Calculated properties

rhombohedral MoS2, carriers: electrons by a thermal average over PBEsol's bands (fitted to HSE06's, with spin-orbit coupling) -> electron conductivity effective mass (HSE06) 0.639 m_0
BiTbO3 [R-3], carriers: electrons by a thermal average over PBEsol's bands (fitted to HSE06's) -> electron conductivity effective mass (HSE06) 0.679 m_0
Be2CuBS4 [I-4], carriers: electrons by a thermal average over PBEsol's bands (fitted to HSE06's, with spin-orbit coupling) -> electron conductivity effective mass (HSE06) 0.632 m_0
BiMg2BaSb [P2/m] by a thermal average over PBEsol's bands (fitted to HSE06's, with spin-orbit coupling) -> electron conductivity effective mass (HSE06) 0.402 m_0
tetragonal AgI [P4/nmm], carriers: both by a thermal average over PBEsol's bands (fitted to HSE06's, with spin-orbit coupling) -> electron conductivity effective mass (HSE06) 0.250 m_0, valence-band conductivity effective mass based on HSE06 bands 0.496 m_0
TaGaZn2N4 [I-4], carriers: electrons by a thermal average over PBEsol's bands (fitted to HSE06's, with spin-orbit coupling) -> electron conductivity effective mass (HSE06) 0.583 m_0
HgMg3Te4 [I-42m], carriers: electrons by a thermal average over PBEsol's bands (fitted to HSE06's, with spin-orbit coupling) -> electron conductivity effective mass (HSE06) 0.190 m_0
Cd2InAsS2 [Imm2], carriers: electrons by a thermal average over PBEsol's bands (fitted to HSE06's, with spin-orbit coupling) -> electron conductivity effective mass (HSE06) 0.120 m_0
OsTmH5 [Cmcm] by a thermal average over PBEsol's bands (fitted to HSE06's) -> electron conductivity effective mass (HSE06) 0.662 m_0
AlCuTeSe [I212121], carriers: electrons by a thermal average over PBEsol's bands (fitted to HSE06's, with spin-orbit coupling) -> electron conductivity effective mass (HSE06) 0.176 m_0
PbSb2O6-type CaSb2O6, carriers: electrons by a thermal average over PBEsol's bands (fitted to HSE06's) -> electron conductivity effective mass (HSE06) 0.419 m_0
beta-B2O3 [Cmc21], carriers: electrons by a thermal average over PBEsol's bands (fitted to HSE06's) -> electron conductivity effective mass (HSE06) 0.635 m_0
β-NaFeO2-type SnMgN2 by a thermal average over PBEsol's bands (fitted to HSE06's) -> electron conductivity effective mass (HSE06) 0.212 m_0
CaGa2O4 [Fd-3m], carriers: electrons by a thermal average over PBEsol's bands (fitted to HSE06's) -> electron conductivity effective mass (HSE06) 0.327 m_0
Th3P4-type Ti3N4, carriers: electrons by a thermal average over PBEsol's bands (fitted to HSE06's) -> electron conductivity effective mass (HSE06) 0.463 m_0
Rb2Sn2S3 [I213] by a thermal average over PBEsol's bands (fitted to HSE06's, with spin-orbit coupling) -> electron conductivity effective mass (HSE06) 0.782 m_0, valence-band conductivity effective mass based on HSE06 bands 0.494 m_0
InAl4Sb5 [I-4], carriers: electrons by a thermal average over PBEsol's bands (fitted to HSE06's, with spin-orbit coupling) -> electron conductivity effective mass (HSE06) 0.294 m_0
Ga2ZnSiSb4 [I-42m], carriers: both by a thermal average over PBEsol's bands (fitted to HSE06's, with spin-orbit coupling) -> electron conductivity effective mass (HSE06) 0.165 m_0, valence-band conductivity effective mass based on HSE06 bands 0.287 m_0